DFT results

Ir4 Mg8 Sr1 in No. 139 was studied in r2SCAN meta-GGA, where its sizes of spin moments (with spin-orbit coupling, Ir) equals 0.10 μB.

Within r2SCAN+U, Ca1 Cl8 Na2 Pu1 in No. 10 is found to have a sizes of spin moments (with spin-orbit coupling, Pu) of 3.68 μB and a net spin moment (with spin-orbit coupling) of 3.86 μB per formula unit.

Co1 Ga12 U4 in No. 229 was studied in r2SCAN meta-GGA, where its sizes of spin moments (with spin-orbit coupling, U) equals 2.13 μB.

Li2 O4 Sn1 Yb1 in No. 44 was studied in r2SCAN meta-GGA, where its sizes of spin moments (with spin-orbit coupling, Yb) equals 0.31 μB.

Within r2SCAN meta-GGA, Co1 Cu1 In2 Ir2 Ti2 in No. 115 is found to have a sizes of spin moments (with spin-orbit coupling, Co) of 1.67 μB.

Within r2SCAN meta-GGA, HfFe4P2 in P42/mnm is found to have a sizes of spin moments (with spin-orbit coupling, Fe) of 2.42 μB and a net spin moment (with spin-orbit coupling) of 9.21 μB per formula unit.

TlCuPO4 in C2/c was studied in r2SCAN+U, where its sizes of spin moments (with spin-orbit coupling, Cu) equals 0.70 μB.

Na1 Np1 O3 in No. 9 was studied in r2SCAN+U, where its sizes of spin moments (with spin-orbit coupling, Np) equals 1.64 μB and its net spin moment (with spin-orbit coupling) equals 1.89 μB per formula unit.

Ca2 F8 Np1 in No. 139 was studied in r2SCAN meta-GGA, where its sizes of spin moments (with spin-orbit coupling, Np) equals 2.52 μB and its net spin moment (with spin-orbit coupling) equals 2.88 μB per formula unit.

Within r2SCAN meta-GGA, In1 Ir2 Sr6 in No. 71 is found to have a sizes of spin moments (with spin-orbit coupling, Ir) of 0.20 μB and a net spin moment (with spin-orbit coupling) of 2.04 μB per formula unit.

CaNiPu2N4 in Cmcm was studied in r2SCAN meta-GGA, where its sizes of spin moments (with spin-orbit coupling, Ni) equals 0.92 μB, its sizes of spin moments (with spin-orbit coupling, Pu) equals 3.22 μB, its sizes of spin moments (with spin-orbit coupling, N) equals 0.23 μB and its net spin moment (with spin-orbit coupling) equals 5.71 μB per formula unit.

Within r2SCAN+U, F6 Sn2 V1 in No. 15 is found to have a sizes of spin moments (with spin-orbit coupling, V) of 2.28 μB.